TM run on NbS in P-3m1 finished: density of states N(E) averaged over approximately EF ± 0.4 eV = 0.632 states/eV per atom
hybrid DFT (HSE06) run on CrLiCs2Br6 in P-3m1, no. 164 finished: calculated bandgap energy = 2.86 eV
DFT (r2SCAN) run on TlFe2S2 in I4/mmm, no. 139, Fe-site Co, sublattice concentration 1/10 finished: ΔE_sub = -0.16 eV
PBEsol+DMFT run on C14 TaCo2 in P63/mmc, Sc substituting for Ta, 1 in 12 finished: largest local d moment surviving at long times in the paramagnet = 0.372 μB, largest instantaneous d-shell moment m_inst = 1.516 μB
BLYP+U run on CuFr2F5 in P4/mmm, no. 123 (remark: doubtful: a reported test of magnetic order or of stability may not show what is said of it) finished: largest local magnetic moment (spin contribution) = 1.173 μB
MACE-MPA-0 (machine-learned potential) run on SnSc2O2 in I4/mmm, no. 139 (remark: without LO-TO splitting) finished: highest-frequency Γ mode without LO–TO splitting = 569 cm⁻¹
vdW-DF2 run on BaH5O3Br in P4/nmm, no. 129, Br-site S, sublattice concentration 1/4 (remark: doubtful: it includes the strain energy of another functional's geometry) finished: ΔE_sub = 2.58 eV
hybrid DFT (HSE06) run on PbF3 (001) surface in Fm-3m, no. 225, film thickness 4.5 Å finished: calculated bandgap energy = 4.52 eV